DFT results

a wurtzite Al₀.₆₇Sc₀.₃₃N(0001) film sandwiched between Ti-terminated TiN(111) electrodes under short-circuit conditions (8 cation planes thick, ordered alloy with zigzag chains of the rarer cation, rock-salt TiN strained to fit the film, abrupt single-domain model, with Nb in place of the metal of the electrode's first plane at its top interface) was studied in TASK on r2SCAN+rVV10 geometries (remark: not checked against measurements; the electrode is strained by up to 5.6%; such voltages were far off in lab checks, mostly with the wrong sign), where its built-in potential difference at zero D field (electron SBH, top minus bottom) equals -0.02 V.
a shorted capacitor of wurtzite Al0.67Sc0.33N (0001) on Pt(111) and under Nb-ended NbN(111) (8 cation planes thick, ordered alloy with zigzag chains of the rarer cation, fcc Pt and rock-salt NbN strained to fit the film, abrupt single-domain model) was studied in r2SCAN+rVV10 (remark: not checked against measurements; the top electrode is strained by up to 5.0%; a band edge is near the Fermi level in r2SCAN+rVV10, so carriers may spill into the film; such voltages were far off in lab checks, mostly with the wrong sign), where its built-in potential difference at zero D field (electron SBH, top minus bottom) equals -1.21 V.
Within RPBE on r2SCAN+rVV10 geometries, a shorted capacitor of polar (Pca21) HfO2 (001) between W(110) electrodes (8 cation planes thick, bcc W strained to fit the film, abrupt single-domain model, polarization counted from cubic fluorite, with 1 O removed for each outermost cation at its top interface) (remark: not checked against measurements; such voltages were far off in lab checks, mostly with the wrong sign) is found to have a built-in potential difference at zero D field (electron SBH, top minus bottom) of -0.76 V.
a shorted capacitor of polar (Pca21) Hf0.5Zr0.5O2 (001) between Mo(110) electrodes (8 cation planes thick, ordered alloy, bcc Mo strained to fit the film, abrupt single-domain model, polarization counted from cubic fluorite, with Al in place of the metal of the electrode's first plane at its top interface) was studied in RPBE on r2SCAN+rVV10 geometries (remark: not checked against measurements; an electrode reconstructed; such voltages were far off in lab checks, mostly with the wrong sign), where its built-in potential difference at zero D field (electron SBH, top minus bottom) equals -0.54 V.
an orthorhombic (Pca2_1) Hf₀.₅Zr₀.₅O₂(111) ferroelectric capacitor with Ru(0001) electrodes at zero bias (6 cation planes thick, ordered alloy, hcp Ru strained to fit the film, abrupt single-domain model, polarization counted from cubic fluorite, with Pt in place of the metal of the electrode's first plane at its top interface) was studied in RPBE on r2SCAN+rVV10 geometries (remark: not checked against measurements; such voltages were far off in lab checks, mostly with the wrong sign), where its built-in potential difference at zero D field (electron SBH, top minus bottom) equals 0.25 V.
Within r2SCAN+rVV10, a short-circuited capacitor of tetragonal P4mm PbZr₀.₅Ti₀.₅O₃(001) with Co-terminated CoAl(001) electrodes (16 cation planes thick, ending in (Zr,Ti)O2 below and PbO above, ordered alloy, CsCl-type CoAl strained to fit the film, abrupt single-domain model) (remark: not checked against measurements; sensitive to spin; a band edge is near the Fermi level in r2SCAN+rVV10, so carriers may spill into the film; such voltages were far off in lab checks, mostly with the wrong sign) is found to have a built-in potential difference at zero D field (electron SBH, top minus bottom) of 0.18 V.
Within TASK on r2SCAN+rVV10 geometries, a short-circuited RuO₂(100)/Hf₀.₅Zr₀.₅O₂(001)/RuO₂(100) capacitor with a polar Pca2_1 film and O-terminated electrodes (8 cation planes thick, ordered alloy, rutile RuO2 strained to fit the film, abrupt single-domain model, polarization counted from cubic fluorite, with 1/2 N added for each outermost cation at its top interface) (remark: not checked against measurements; sensitive to spin; such voltages were far off in lab checks, mostly with the wrong sign) is found to have a built-in potential difference at zero D field (electron SBH, top minus bottom) of 0.71 V.
a shorted capacitor of polar (Pca21) Hf0.5Zr0.5O2 (001) between RuAl(110) electrodes (8 cation planes thick, ordered alloy, CsCl-type RuAl strained to fit the film, abrupt single-domain model, polarization counted from cubic fluorite, with 1/2 H added for each outermost cation at its top interface) was studied in TASK on r2SCAN+rVV10 geometries (remark: not checked against measurements; such voltages were far off in lab checks, mostly with the wrong sign), where its built-in potential difference at zero D field (electron SBH, top minus bottom) equals 0.01 V.
a T-phase (P4mm) PbTiO₃ (001) layer between two grounded Rh (001) contacts (16 cation planes thick, ending in TiO₂ below and PbO above, fcc Rh strained to fit the film, abrupt single-domain model) was studied in PBEsol on r2SCAN+rVV10 geometries (remark: not checked against measurements; carriers spilled into the film in r2SCAN+rVV10, so barriers and fields reflect a pinned band edge, not the interface; such voltages were far off in lab checks, mostly with the wrong sign), where its built-in potential difference at zero D field (electron SBH, top minus bottom) equals 0.69 V.
a short-circuited TiN(111)/Hf₀.₅Zr₀.₅O₂(001)/TiN(111) capacitor with a polar Pca2_1 film and Ti-terminated electrodes (8 cation planes thick, ordered alloy, rock-salt TiN strained to fit the film, abrupt single-domain model, polarization counted from cubic fluorite, with Nb in place of all the outermost cations and 1/2 O added for each outermost cation at its top interface) was studied in RPBE on r2SCAN+rVV10 geometries (remark: not checked against measurements; such voltages were far off in lab checks, mostly with the wrong sign), where its built-in potential difference at zero D field (electron SBH, top minus bottom) equals 0.86 V.